We ran PBE on a (100)-oriented surface of CuZnAl4 [I422, no. 97] (film thickness 9.3 Å) and found that its surface energy γ is 0.99 J/m².

When the (100) surface of CeAgSb2 [P4/nmm] (4.4 Å film) is calculated with r²SCAN (remark: doubtful: it includes the strain energy of another functional's geometry), the surface energy γ is 0.78 J/m².

We ran r2SCAN+rVV10 on a two-dimensional crystal of TlGaSeTe [P-3m1, no. 164] (thickness 1 layer) (remark: doubtful: it includes the strain energy of another functional's geometry) and found that its ΔE_f is -0.22 eV/atom.

When the neutral point defect V_S in NiS [P4_2/mmc, no. 131] (supercell of 32 atoms) is calculated with RPBE, the theoretical highest occupied to lowest unoccupied eigenvalue gap is 0.000 eV.

When a two-dimensional crystal of W2MoS3Se3 [Cm, no. 8] (thickness 1 layer) is calculated with PBE (remark: doubtful), the CBM depth below vacuum is 3.59 eV.

When the (11-20) surface of CoFe [P-6m2] (3.6 Å film) is calculated with PBE, the work function is 3.29 eV.

When SnSi2GeO8 [Pmmm, no. 47] is calculated with PBEsol (remark: doubtful: the cell and its end members may not have kept one structure), the ΔE_mix vs. Pmmm SnSi3O8 and Pmmm SnGe3O8 is 35.69 meV per atom.

We ran PBEsol on In2CS [P3m1, no. 156] and found that its atomic volume is 20.5 A^3/atom.

We ran HSE06+D3(BJ)-ATM on LaY4N5 [R-3m] and found that its theoretical direct gap E_g,dir is 1.304 eV.

We ran PBE on W3MoS5Te3 [Pm, no. 6] and found that its hole conductivity effective mass (directional harmonic mean) is 1.564 mₑ.

We ran PBEsol on the (010) surface of LaAu [Cmcm] (5.7 Å film) and found that its nearest-neighbor distance averaged over all atoms is 3.034 angstrom, its film thickness (nucleus to nucleus) is 3.059 angstrom and its separation of the closest pair of atoms is 2.958 angstrom.

We ran PBEsol on a (010)-oriented surface of GaAl2Sb3 [Imm2, no. 44] (film thickness 13.0 Å) and found that its surface energy γ is 0.66 J/m².

When Ru3Co [C2/m, no. 12] is calculated with PBEsol, the DOS within ~0.2 eV of E_F is 1.054 states/eV per atom.

When a two-dimensional crystal of 1T-HfS2 [P-3m1, no. 164] (thickness 1 layer) is calculated with PBE+D3(BJ), the CBM depth below vacuum is 5.14 eV.

In the lab, Y (P63/mmc) shows a work function of 3.07 eV (thermionic). We ran LDA on the (0001) surface of hcp Y [P63/mmc] (11.1 Å film) and found that its work function is 2.72 eV.

When a (11-20)-oriented surface of nickeline (NiAs) [P6_3/mmc, no. 194] (film thickness 7.2 Å) is calculated with PBE, the work function is 4.90 eV.

When MnIrGe2 [P6/mmm] is calculated with MACE-MPA-0 (machine-learned potential), the Voigt–Reuss–Hill shear modulus is 68.25 GPa, the isotropic Young's modulus in the Voigt–Reuss–Hill (VRH) scheme is 175.3 GPa, the single-crystal elastic constant C11 is 253.0 GPa, the single-crystal elastic constant C12 is 100.6 GPa, the single-crystal elastic constant C13 is 69.05 GPa and the single-crystal elastic constant C33 is 241.3 GPa.

We ran PBEsol on In2GaNAs2 [Imm2, no. 44] and found that its atomic volume is 21.4 A^3/atom.

When TaSnSe4 [P2/m, no. 10] is calculated with LDA, the DOS within ~0.2 eV of E_F is 0.439 states/eV per atom.

When Ba3CaTi4O12 [Im-3m] is calculated with SevenNet-0 (machine-learned potential), the K_0 is 163 GPa.

We ran PBEsol on the (110) surface of HfTiO4 [C2/m] (3.6 Å film) and found that its ionization potential (IP) is 7.64 eV.

When IrPd2NiGe2 [P-4m2] is calculated with PET-OMat-S (machine-learned potential), the K_0 is 161 GPa.

We ran HSE06 on a two-dimensional crystal of InGaSe3 [R3m, no. 160] (thickness 1 layer) and found that its theoretical E_g is 1.19 eV.

When the neutral point defect V_Al (site 2 of 2) in ScGaAl2N4 [Pm, no. 6] (32-atom simulation cell, with respect to the elemental phases) is calculated with MACE-MPA-0 (machine-learned potential), the formation energy E_f is 6.83 eV.